First-principles data

Crystal & Space group & System & Theory & Remark & Result \\
\hline
monoclinic Cd$_{2}$Hf$_{3}$O$_{8}$ & No. 12 & - & PET-OMat-S (machine-learned potential) & - & lowest zone-center optical phonon frequency (negative if imaginary) 78.78 cm^-1 \\
trigonal TaWSi$_{3}$C$_{5}$ & No. 156 & - & optB88-vdW & - & electronic density of states near the Fermi level (within about 0.2 eV) 0.248 states/eV per atom \\
Rb2ReCl6 & Fm-3m & - & SCAN & - & net magnetic moment μ 0.33 μB/atom \\
Al2Se3S2 & Cm & - & PET-OMAD-S (machine-learned potential) & - & volume per atom 22.2 Å^3/atom \\
orthorhombic Mo$_{2}$RhPt & No. 65 & - & LDA & - & electronic density of states near the Fermi level (within about 0.2 eV) 0.732 states/eV per atom; average Fermi velocity 4.700 10⁵ m/s \\
tetragonal YNi$_{2}$B$_{2}$C & No. 139 & +4.5% shear strain between [001] and [100] & GGA-PBEsol & - & electronic density of states near the Fermi level (within about 0.2 eV) 0.476 states/eV per atom; strain energy 4.174 meV/atom; stress in shear 2.825 GPa \\
orthorhombic HoSCl & No. 59 & -0.75% uniaxial strain along [001] & rev-vdW-DF2 & - & net magnetic moment μ 1.33 μB/atom \\
Sn4CGe3 & P3m1 & - & r²SCAN & - & volume per atom 25.4 Å^3/atom \\
zinc-blende IrN & - & - & HSE06 & - & electronic density of states near the Fermi level (within about 0.2 eV) 0.507 states/eV per atom; average Fermi velocity 6.645 10⁵ m/s \\
C2H6Mg & P21/c & - & rVV10 & - & volume per atom 8.9 Å^3/atom \\
tetragonal Mg$_{6}$OsS$_{6}$O$_{2}$ & No. 139 & - & r²SCAN & doubtful: differences from other cells or methods may come from unequal k-meshes, smearings or other settings & highest spin magnetic moment among all atomic sites 1.135 μB \\
orthorhombic AgSn$_{2}$Sb & No. 74 & - & r²SCAN & doubtful & electronic density of states near the Fermi level (within about 0.4 eV) 0.464 states/eV per atom; ΔE vs. R$\bar{3}$m order 33.64 meV/atom \\